{"formula": "CrTiBr6", "sg": "C2/c", "xc": "r2SCAN+U+rVV10", "electron band mass [m_0]": 5.40}